{"formula": "diamond cubic Si", "sg": "Fd-3m", "case": "K on Si's site, neutral, 1 unpaired electron, K relaxed off the site, 1e20 defects/cm³, 300 K, relaxation-time approximation", "xc": "HSE06 (partly with r²SCAN force constants) + T-matrix and Boltzmann transport", "remark": "the same calculation in r2SCAN missed its lab check; leaves out scattering by the defect's spin or reorientation; from a small supercell, whose images affect the defect strongly; rough, as an atom is too loosely held to be harmonic", "phonon frequency at 50% cumulative lattice thermal conductivity [THz]": 1.0, "phonon mean-free-path threshold below which 50% of heat conduction occurs [nm]": 1700}
{"formula": "ZnInGaO4", "sg": "R3m", "case": "Sr on Zn's site, ordered model, neutral, 1e20 defects/cm³, 300 K, relaxation-time approximation", "xc": "PBEsol (partly with r²SCAN force constants) + T-matrix and Boltzmann transport", "remark": "the same calculation in r2SCAN missed its lab check; the real, disordered material conducts heat much less well", "phonon frequency at 50% cumulative lattice thermal conductivity [THz]": 1.4, "phonon mean-free-path threshold below which 50% of heat conduction occurs [nm]": 120}
{"formula": "bixbyite In2O3", "sg": "Ia-3", "case": "Y on In's site, C2-symmetric In site, charge +2, no free-carrier scattering, 1e20 defects/cm³, 300 K, relaxation-time approximation", "xc": "r²SCAN + T-matrix and Boltzmann transport", "remark": "this method missed its lab check on dopants that give free carriers; the defect's scattering is probably a little low", "phonon frequency at 50% cumulative lattice thermal conductivity [THz]": 1.3, "phonon mean-free-path threshold below which 50% of heat conduction occurs [nm]": 120}
{"formula": "C", "sg": "Fd-3m", "case": "W on C's site, charge +2, W relaxed off the site, no free-carrier scattering, 1e20 defects/cm³, 300 K, relaxation-time approximation", "xc": "r²SCAN + T-matrix and Boltzmann transport", "remark": "this method missed its lab check on dopants that give free carriers", "phonon frequency at 50% cumulative lattice thermal conductivity [THz]": 12, "phonon mean-free-path threshold below which 50% of heat conduction occurs [nm]": 89}
{"formula": "α-Al2O3", "sg": "R-3c", "case": "Pt on Al's site, charge -3, Pt relaxed off the site, no free-carrier scattering, 1e20 defects/cm³, 300 K, relaxation-time approximation", "xc": "HSE06 (partly with r²SCAN force constants) + T-matrix and Boltzmann transport", "remark": "the same calculation in r2SCAN missed its lab check on dopants that give free carriers; the defect's scattering is probably a little low; may not be converged in the phonon mesh", "phonon frequency at 50% cumulative lattice thermal conductivity [THz]": 5.2, "phonon mean-free-path threshold below which 50% of heat conduction occurs [nm]": 21}
{"formula": "rutile germanium dioxide", "sg": "P4₂/mnm", "case": "Al interstitial, charge +3, no free-carrier scattering, 1e20 defects/cm³, 300 K, relaxation-time approximation", "xc": "r²SCAN + T-matrix and Boltzmann transport", "remark": "this method missed its lab check on dopants that give free carriers; the defect's scattering is probably a little low", "phonon frequency at 50% cumulative lattice thermal conductivity [THz]": 3.3, "phonon mean-free-path threshold below which 50% of heat conduction occurs [nm]": 53}
{"formula": "wurtzite InN", "sg": "P63mc", "case": "C on N's site, neutral, 1 unpaired electron, 1e20 defects/cm³, 300 K, relaxation-time approximation", "xc": "r²SCAN + T-matrix and Boltzmann transport", "remark": "this method missed its lab check; leaves out scattering by the defect's spin or reorientation; rough, as its electronic state depends on the k-points; sensitive to a small gap between the defect's levels", "phonon frequency at 50% cumulative lattice thermal conductivity [THz]": 2.7, "phonon mean-free-path threshold below which 50% of heat conduction occurs [nm]": 140}
{"formula": "hexagonal gallium nitride", "case": "Al interstitial, charge +1, no free-carrier scattering, 1e20 defects/cm³, 300 K, relaxation-time approximation", "xc": "r²SCAN + T-matrix and Boltzmann transport", "remark": "this method missed its lab check on dopants that give free carriers; the defect's scattering is probably a little low", "phonon frequency at 50% cumulative lattice thermal conductivity [THz]": 2.5, "phonon mean-free-path threshold below which 50% of heat conduction occurs [nm]": 370}
{"formula": "zincblende indium arsenide", "case": "Sn substituting for As, charge +1, 2 unpaired electrons, no free-carrier scattering, 1e20 defects/cm³, 300 K, relaxation-time approximation", "xc": "PBEsol (partly with r²SCAN force constants) + T-matrix and Boltzmann transport", "remark": "the same calculation in r2SCAN missed its lab check on dopants that give free carriers; the defect's scattering is probably a little low; leaves out scattering by the defect's spin or reorientation; rough, as its electronic state depends on the k-points; the host's gap nearly or wholly closes in this functional", "phonon frequency at 50% cumulative lattice thermal conductivity [THz]": 0.79, "phonon mean-free-path threshold below which 50% of heat conduction occurs [nm]": 320}
{"formula": "zincblende gallium phosphide", "case": "Cr substituting for Ga, charge -1, 4 unpaired electrons, no free-carrier scattering, 1e20 defects/cm³, 300 K, relaxation-time approximation", "xc": "r²SCAN + T-matrix and Boltzmann transport", "remark": "this method missed its lab check on dopants that give free carriers; the defect's scattering is probably a little low; leaves out scattering by the defect's spin or reorientation; rough, as its electronic state depends on the k-points", "phonon frequency at 50% cumulative lattice thermal conductivity [THz]": 2.9, "phonon mean-free-path threshold below which 50% of heat conduction occurs [nm]": 63}
{"formula": "zinc-blende BP", "sg": "F-43m", "case": "H on P's site, charge +2, H relaxed off the site, no free-carrier scattering, 1e20 defects/cm³, 300 K, relaxation-time approximation", "xc": "r²SCAN + T-matrix and Boltzmann transport", "remark": "this method missed its lab check on dopants that give free carriers", "phonon frequency at 50% cumulative lattice thermal conductivity [THz]": 3.0, "phonon mean-free-path threshold below which 50% of heat conduction occurs [nm]": 620}